Calculated properties

dried non-crystalline SiO₂ with strained, surface-exposed Si and free OH at an areal density of 1.4 nm⁻², surface O atom (bonded to 2 Si, and to Mo of the adsorbate; 0.8 Å below the adsorbate-free surface's top heavy atom; one of 2 alike) beside reacted Mo(NMe2)4 (split into C6H18MoN3 (on O) and C2H6N (on Si)), surface concentration Γ = 0.69 nm⁻²; r2SCAN on r2SCAN+rVV10 geometries (remark: one small patch, and a learned potential made the glass; the surface is metastable, as it has a lower form; other products may be lower); ground-state Bader charge of O -1.61 e; range of initial-state O 1s core-level shifts among like atoms (max − min) 0.14 eV
a-Al₂O₃ (7.2 OH/nm²), surface O atom (bonded to 3 Al; 3.0 Å below the adsorbate-free surface's top heavy atom) beside intact adsorbed AlMe2Cl, surface concentration Γ = 0.90 nm⁻²; r2SCAN on r2SCAN+rVV10 geometries (remark: one small patch, and a learned potential made the glass; the surface is metastable, as it has a lower form; a bond of the surface opens); ground-state Bader charge of O -1.66 e; final-state Bader charge of O, including the core-hole charge -0.93 e
monoclinic hafnia (P2₁/c), La replacing Hf adjacent to a missing O atom (La_Hf–v_O), charge +1, on the O site with 3 Hf at 2.04 to 2.14 Å, atom: O with 2 Hf at 1.99 to 2.09 Å and 1 La at 2.21 Å, 2.2 Å from the defect; r²SCAN; ground-state Bader charge of O -1.29 e; O Bader charge variation ΔQ with respect to the perfect lattice 0.00 e